Simulation summary

| compound | symmetry | system | method | remark | result |
|---|---|---|---|---|---|
| monoclinic zirconium oxide | - | Hg substituting for Zr (Hg(Zr)), charge -1, spin 1/2, about C1 symmetry, nucleus: O with 3 Zr at 2.15 to 2.25 Å and 1 Hg at 2.22 Å, 4.37 Å from the atom with the most spin | r2SCAN on HSE06 geometries | this charge is never the stable one | ¹⁷O quadrupolar coupling constant C_Q -3.53 MHz; Voronoi spin population of the atom 0.105 electrons |
| monoclinic hafnium dioxide | - | Nb-Ca pair (Nb(Hf)–Ca(Hf)), charge 0, spin 1/2, about C1 symmetry, nucleus: O with 3 Hf at 2.04 to 2.16 Å, 2.61 Å from the atom with the most spin | r2SCAN on HSE06 geometries | this charge is never the stable one | ¹⁷O quadrupolar coupling constant C_Q -1.97 MHz; Voronoi spin population of the atom 0.118 electrons |
| hafnium zirconate | Pc, no. 7 | H-W pair (Hᵢ–W(Hf)), polar orthorhombic phase, Hf and Zr in alternate (001) planes, charge -1, spin 1, about C1 symmetry, nucleus: O with 2 Zr at 2.01 to 2.14 Å, 1 W at 2.05 Å and 1 H at 2.30 Å, 2.05 Å from the atom with the most spin | PBEsol on HSE06 geometries | the sign means little, as η is near 1 | ¹⁷O quadrupolar coupling constant C_Q 2.16 MHz |
| zircon-type hafnium orthosilicate | - | Sb substituting for Hf (Sb(Hf)), charge 0, spin 1/2, about D2d symmetry, nucleus: O with 1 Si at 1.63 Å, 1 Sb at 2.15 Å and 1 Hf at 2.23 Å, 2.15 Å from the atom with the most spin, mean of 4 alike | HSE06 | this charge is never the stable one; the sign means little, as η is near 1 | ¹⁷O quadrupolar coupling constant C_Q 4.10 MHz; EFG asymmetry parameter η 0.98 |
| zircon (ZrSiO₄) | - | Al-Al pair (Al(Si)–Al(Si)), charge -1, spin 1/2, about Cs symmetry, nucleus: O with 1 Al at 1.81 Å and 2 Zr at 2.22 to 2.34 Å, with the most spin | r2SCAN on HSE06 geometries | this charge is never the stable one | ¹⁷O quadrupolar coupling constant C_Q -10.7 MHz; Voronoi spin population of the atom 0.651 electrons |
| β-gallia | C2/m, no. 12 | Li-Zn pair (Liᵢ–Zn(Ga)), charge +1, spin 1/2, on the Ga site with 4 O at a mean 1.84 Å, about C1 symmetry, nucleus: O with 3 Ga at 1.88 to 2.03 Å, 2.31 Å from the atom with the most spin | r2SCAN on HSE06 geometries | - | ¹⁷O quadrupolar coupling constant C_Q -0.96 MHz; Voronoi spin population of the atom 0.325 electrons |
| rutile TiO2 | P42/mnm | Al on Ti's site next to Ga on Ti's site, charge -1, spin 1/2, about C1 symmetry, nucleus: O with 2 Ti at 1.89 to 1.99 Å and 1 Al at 1.94 Å, 2.69 Å from the atom with the most spin, mean of 2 alike | DD-PBE0 on HSE06 geometries | this charge is never the stable one; the sign means little, as η is near 1 | ¹⁷O quadrupolar coupling constant C_Q -1.79 MHz |
| alpha-aluminium oxide | - | Cu-La pair (Cuᵢ–La(Al)), charge +3, spin 1, about C1 symmetry, nucleus: O with 1 Cu at 1.92 Å and 4 Al at 1.93 to 2.14 Å, 1.92 Å from the atom with the most spin | HSE06 | the sign means little, as η is near 1 | ¹⁷O quadrupolar coupling constant C_Q -3.36 MHz; EFG asymmetry parameter η 0.95 |
| argutite (germanium oxide) | - | Tc substituting for Ge (Tc(Ge)), charge -1, spin 1, about D2h symmetry, nucleus: O with 3 Ge at 1.87 to 1.92 Å, 3.94 Å from the atom with the most spin, mean of 8 alike | r2SCAN on HSE06 geometries | - | ¹⁷O quadrupolar coupling constant C_Q 7.78 MHz; Voronoi spin population of the atom 0.002 electrons |
| hexagonal lanthanum(III) oxide | P3̄m1, no. 164 | Sc substituting for La (Sc(La)), charge +1, spin 1/2, about Cs symmetry, nucleus: O with 1 Sc at 2.01 Å and 3 La at 2.45 to 2.62 Å, 3.01 Å from the atom with the most spin, mean of 2 alike | r2SCAN on HSE06 geometries | - | ¹⁷O quadrupolar coupling constant C_Q -1.44 MHz; Voronoi spin population of the atom 0.062 electrons |
| C-type yttrium(III) oxide | - | Zr-Ca pair (Zr(Y)–Ca(Y)), charge -1, spin 1/2, on the Y site with 6 O at a mean 2.28 Å and the Y site with 6 O at a mean 2.28 Å, about C1 symmetry, nucleus: O with 1 Zr at 2.15 Å and 3 Y at 2.24 to 2.34 Å, 2.15 Å from the atom with the most spin | r2SCAN on HSE06 geometries | - | ¹⁷O quadrupolar coupling constant C_Q -0.98 MHz; Voronoi spin population of the atom 0.078 electrons |
| MgO | Fm-3m | Ti on Mg's site next to a vacancy of Mg, charge -1, spin 1/2, about Cs symmetry, nucleus: O with 1 Ti at 2.00 Å and 4 Mg at 2.00 to 2.11 Å, 2.0 Å from the atom with the most spin | r2SCAN on HSE06 geometries | - | ¹⁷O quadrupolar coupling constant C_Q 1.19 MHz; Voronoi spin population of the atom 0.020 electrons |
| antiferrodistortive strontium titanium oxide | - | Mg-F pair (Mg(Ti)–F(O)), charge 0, spin 1/2, on the O site with 4 Sr and 2 Ti at a mean 2.49 Å, about C1 symmetry, nucleus: O with 1 Ti at 1.84 Å, 1 Mg at 2.01 Å and 4 Sr at 2.72 to 2.85 Å, 2.78 Å from the atom with the most spin | r2SCAN on HSE06 geometries | this charge is never the stable one; some of the distortion may be the host's own | ¹⁷O quadrupolar coupling constant C_Q -1.31 MHz; Voronoi spin population of the atom 0.064 electrons |